Q: What does r²SCAN give for H4MnO2BrCl (Cm) (uniaxial strain ∥ [010]: +1.5%, transverse dimensions constant)?
A: The net magnetic moment is 0.56 μB per atom.

Task: estimate the LDA result for FeCoC2O6 (R-3) (under biaxial strain of -1.6% in the (0001) plane).
Answer: net magnetic moment 0.70 μB per atom